Calculated properties

Calculations on CF3C(O)CC(CF3)O* dissociating to CF2C(O)CC(CF3)O* + F* on Al/Cu-terminated θ-CuAl2(101) with r2SCAN+rVV10//rev-vdW-DF2 (remark: the same calculation in rev-vdW-DF2 missed its lab check) yield an activation barrier relative to the adsorbed reactant of 0.26 eV.

Calculations on an O atom (bonded to 2 In and 1 Ga at 1.79 to 2.11 Å) in amorphous oxide with a metal composition of In:Ga:Zn = 2:3:1 (undefected host, quenched structure no. 8) with DFT (r2SCAN) (remark: such values missed their lab check; a learned potential made the glass) yield a ¹⁷O QCC (C_Q) of 5.69 MHz and an EFG tensor asymmetry of 0.63.

With optB88-vdW//rev-vdW-DF2, we obtain for CNH2(a) → CNH(a) + H(a) on CoSi2(110)-Co/Si (remark: the same calculation in rev-vdW-DF2 missed its lab check) an activation barrier relative to the adsorbed reactant of 1.13 eV.

With hybrid DFT (HSE06), we obtain for an Al_Zr-Ta_Hf pair in HZO (HfZrO4) in Pc (polar orthorhombic phase, Hf and Zr in alternate (001) planes, charge -1, spin 1/2, about C1 symmetry, nucleus: Al with 5 O at 1.82 to 2.06 Å, part of the defect, 3.86 Å from the atom with the most spin) (remark: the isotropic part lacks core polarization) an aluminum-27 A-tensor principal value closest to zero of -0.26 MHz, an intermediate-magnitude principal value of the ²⁷Al hyperfine tensor of -0.30 MHz and an aluminum-27 A-tensor principal value with the largest magnitude of 0.68 MHz.

With DFT (r2SCAN), we obtain for an O atom (bonded to 3 Ga; to 2 Ga without the defect; 2.60 Å from the defect) at interstitial H (charge -1; as H on metal; nearest metals Ga at 1.5 Å, Zn at 2.1 Å, Ga at 2.7 Å, Zn at 2.9 Å and Ga at 3.1 Å) in amorphous Ga-Zn-O with Ga:Zn = 1:1 (remark: such values missed their lab check; a learned potential made the glass; usually not the lowest form at this charge; includes a lasting rearrangement of the glass; the sign means little, as η is near 1) a ¹⁷O QCC (C_Q) of 3.51 MHz and an EFG tensor asymmetry of 0.98.

With rev-vdW-DF2, we obtain for the reaction cyclo[CH(SiI3)CHCHCHCH]* → (Cp)* + SiI3* on Si-terminated ZrSi2(021) (axes c < a < b) a Si-C bond length in the transition state (breaking bond) of 2.40 Å, a transition-state imaginary-mode wavenumber with immobile slab atoms, sign dropped of 120 cm⁻¹, a net Bader charge of the adsorbate at the transition state of -1.03 e and a ΔE_ZPE‡ for the forward reaction of -0.03 eV.

Calculations on an O atom (bonded to 4 Zn; 3.06 Å from the defect) at an O vacancy holding one H (charge +1; as H on metal; the missing O was bonded to 4 Zn; nearest metals Zn at 1.8 Å, Zn at 1.8 Å, Zn at 2.0 Å, Zn at 2.4 Å and Zn at 3.1 Å) in amorphous In-Zn-O with In:Zn = 1:2 with HSE06 on r2SCAN geometries (remark: such values missed their lab check; a learned potential made the glass) yield a ¹⁷O QCC (C_Q) of -2.71 MHz.

Calculations on a Si atom (in C4H13N2O3Si; bonded to O and 2 N, and to O of the surface) of the adsorbed product of the step O-SiH(NMe2)2* + O3 → O-Si(NMe2)2(OOOH)* (earlier: SiH(NMe2)3 binds at O-H and loses NMe2 as HNMe2) on silanol-terminated SiO2 (α-cristobalite, (101) face) with 4.9 single ≡Si–OH sites per nm² (adsorbed at an areal density of 0.61/nm²) with HSE06 ΔSCF on r2SCAN+rVV10 geometries (remark: its lab check passed, but had no case like this; the product may have lower forms) yield a BE(Si 2p3/2) relative to E_vac of the surface prior to adsorption (single-line experimental calibration) of 107.86 eV and a Si 2p3/2 binding energy shift relative to the substrate peak of -0.83 eV.

With DFT (r2SCAN), we obtain for Zr on a Hf site at the (110) twin boundary of monoclinic HfO2 (substituting on the most open Hf site, charge 0, one solute atom per 1.15 nm²) (remark: not checked against measurements) a segregation energy relative to a substitutional site in bulk HfO2 (negative = favorable segregation) of -0.03 eV.

Calculations on an O atom (bonded to 2 In and 1 Ga; 3.61 Å from the defect) at an O vacancy with one H 4.4 Å away (charge +1; as H on metal; the missing O was bonded to 1 In and 2 Ga; the metals nearest to the vacant site are Ga at 2.1 Å, Ga at 2.5 Å, In at 2.7 Å, In at 3.1 Å and Ga at 3.2 Å) in amorphous In-Ga-O with In:Ga = 2:1 with DFT (r2SCAN) (remark: not checked against measurements; a learned potential made the glass; without the cell's charged background, about 0.2 eV higher per unit of positive charge; with the core hole its sign may differ) yield an initial-state O 1s binding energy relative to the average for oxygen in the defect-free film of -0.23 eV and an initial-state O 1s core-level binding energy shift relative to the same atom in the defect-free structure of -0.09 eV.

Calculations on an O vacancy–H complex in the interface region of Al2O3 on the In-terminated (001) surface of InAs (0.4 Å into the amorphous Al2O3 from interface 1, the upper cation-terminated (001) face of InAs against Al2O3) with DFT (r2SCAN) (remark: one site in one model; one charge is only metastable; the same calculation in HSE06 missed its lab check) yield a thermodynamic charge transition level ε(0/-1) referenced to the InAs valence band maximum of 0.82 eV.

Calculations on a Se vacancy with added NH near the interface of amorphous HfO2 on monolayer WSe2 (1L-WSe2 side of interface 1, defect-interface separation 1.6 Å) with HSE06+D3(BJ) (remark: one site in one model; a metastable level; the passivant doesn't stay bonded at the defect; this method missed its lab check) yield a CTL (-1/-2) referenced to the VBM of single-layer WSe2 of 1.50 eV.

Calculations on the gas-phase dissociative ionization e⁻ + TeH(NEt2) → TeH + NEt2⁺ (rearranged) + 2 e⁻ with B2GP-PLYP-D3(BJ)//ωB97X-D3(BJ) (remark: not checked against measurements) yield a 0 K thermochemical limit for the reaction of 6.71 eV.

With r2SCAN+rVV10, we obtain for the reaction Zr-O + HCl → Zr-Cl + H-O of one molecule with one Zr-O bond in glassy Zr2Al2O7 (one representative site: d(Zr–O) = 2.32 Å, attacked Zr neighbors 8 O, leaving O neighbors 2 Al + 2 Zr, ∠Zr–O–X = 95°, 97°, 107° from this bond) (remark: this method missed its lab check on reaction energies; a learned potential made the glass; other bonds change too; the search is unsure in glasses with a metal; the molecule falls apart with no barrier; the attacked bond doesn't fully break) a ΔE_rxn (vs. free molecule + empty glass, negative = favourable) of 1.89 eV.

With hybrid DFT (HSE06), we obtain for a Mn_Ga-V_N pair in wurtzite gallium nitride in P6_3mc (charge +2, spin 3/2, about Cs symmetry, nucleus: N with 1 Mn at 1.91 Å and 3 Ga at 1.98 to 1.99 Å, 1.91 Å from the atom with the most spin) (remark: may be spin-contaminated) a smallest-magnitude principal value of the ¹⁴N hyperfine tensor of -2.60 MHz, an intermediate-magnitude principal value of the ¹⁴N hyperfine tensor of -3.11 MHz, a principal ¹⁴N hyperfine coupling constant of largest magnitude of -9.94 MHz and a core spin-polarisation contribution to the ¹⁴N Fermi contact term of 1.85 MHz.

With DFT (r2SCAN), we obtain for a missing In atom near the interface of Al2O3 on In0.5Ga0.5As(001) terminated by cations (6.4 Å into the In0.5Ga0.5As from interface 2, the lower cation-terminated (001) face of In0.5Ga0.5As against Al2O3, at a site bonded to 4 As) (remark: one site in one model; one charge is only metastable; the defect moves or rebonds away from this site; the same calculation in HSE06 missed its lab check) a thermodynamic charge transition level ε(+3/+2) referenced to the In0.5Ga0.5As valence band maximum of 0.38 eV, a thermodynamic charge transition level ε(+3/+1) referenced to the In0.5Ga0.5As valence band maximum of -0.05 eV, a thermodynamic charge transition level ε(+2/+1) referenced to the In0.5Ga0.5As valence band maximum of -0.48 eV and a thermodynamic charge transition level ε(+1/0) referenced to the In0.5Ga0.5As valence band maximum of 0.43 eV.

Calculations on the reaction SiH2I2* → SiHI2* + H* on Si-terminated tetragonal WSi2(112) precovered with 6.4 Br per nm² (1.24 nm² cell) with harmonic transition-state theory on rev-vdW-DF2 (remark: this method missed its lab check on clean surfaces' barriers; the surface itself rearranges; the layer has a lower arrangement that the search missed; the layer rearranges into a higher form than its reference, and a lower one may exist) yield a 200 °C forward rate constant, log10(k/s⁻¹) of -4.8, a 300 °C forward rate constant, log10(k/s⁻¹) of -1.7 and a 400 °C forward rate constant, log10(k/s⁻¹) of 0.4.

With r2SCAN+rVV10, we obtain for polar orthorhombic (Pca21) ZrO2 with Ca on 6.25% of the cation sites and Ta on 12.5% of the cation sites (fully relaxed, one Zr26Ta4Ca2O64 SQS, uniform shift-across (SA) switching path through Pbcm, O passing through the cation planes) a transition-state cell volume normalised by the number of cation sites of 33.16 Å3 and a theoretical energy band gap (at the transition state) of 3.75 eV.

With transition-state theory with Eckart tunneling on ωB97M-V//ωB97X-D3(BJ), we obtain for Al(N(CH3)2)3 + H → Al(CH3NCH2)(N(CH3)2)2 + H2 in the gas phase a high-pressure-limit log₁₀(reaction efficiency per collision) at 100 °C of -3.3, a high-pressure-limit log₁₀(reaction efficiency per collision) at 200 °C of -2.9, a high-pressure-limit log₁₀(reaction efficiency per collision) at 300 °C of -2.7 and a high-pressure-limit log₁₀(reaction efficiency per collision) at 400 °C of -2.5.

With ωB97M-V//r2SCAN+rVV10, we obtain for the reaction Cl* + H* → HCl(g) (recombinative desorption) at two bonded surface atoms (In-Cl and Sb-H) on InSb (110) surface, otherwise clean (A = 1.80 nm² per surface cell) (remark: not checked against measurements) a reaction energy to the separated products of 1.05 eV, a ΔE(ads. products), pre-desorption reaction energy of 0.63 eV and a desorption energy of the gaseous product of 0.42 eV.

Calculations on gaseous MoCp2(OH)2 (name: bis(cyclopentadienyl)dihydroxomolybdenum) with G0W0@ωB97X-D3(BJ)//ωB97X-D3(BJ) (remark: not checked against measurements) yield a negative of the energy of occupied level 1 relative to vacuum, counted from the highest, degenerate levels grouped of 6.5 eV, a negative of the energy of occupied level 2 relative to vacuum, counted from the highest, degenerate levels grouped of 8.0 eV, a negative of the energy of occupied level 3 relative to vacuum, counted from the highest, degenerate levels grouped of 8.6 eV, a negative of the energy of occupied level 4 relative to vacuum, counted from the highest, degenerate levels grouped of 9.1 eV, a negative of the energy of occupied level 5 relative to vacuum, counted from the highest, degenerate levels grouped of 9.7 eV and a negative of the energy of occupied level 6 relative to vacuum, counted from the highest, degenerate levels grouped of 10.6 eV.

Calculations on one He atom in glassy Hf2Si2O5N2 (at rest in the lowest-energy site of one cell, centered 2.97 Å from the nearest atom of the pristine glass, shortest contact He–O 2.98 Å) with r2SCAN+rVV10 (remark: a learned potential made the glass) yield a highest harmonic frequency of the guest (host atoms fixed) of 120 cm⁻¹ and a 2nd highest harmonic frequency of the guest (host atoms fixed) of 90 cm⁻¹.

With CCSD(T)//ωB97X-D3(BJ), we obtain for the gas-phase ion-pair formation e⁻ + SiCl(OMe)3 → Si(OMe)3⁺ + Cl⁻ + e⁻ (remark: not checked against measurements) a 0 K thermochemical limit for the reaction of 7.68 eV.

With LAK on r2SCAN geometries, we obtain for a Zn atom (bonded to 4 O; 3.40 Å from the defect) at an O vacancy (charge 0; the missing O was bonded to 2 In and 1 Ga; nearest metals In at 1.5 Å, In at 2.0 Å, Ga at 2.1 Å, Ga at 3.2 Å and Zn at 3.4 Å) in amorphous In-Ga-Zn oxide (In:Ga:Zn = 2:1:2) (remark: such values missed their lab check; a learned potential made the glass) a ⁶⁷Zn NQCC (C_Q) of 9.4 MHz.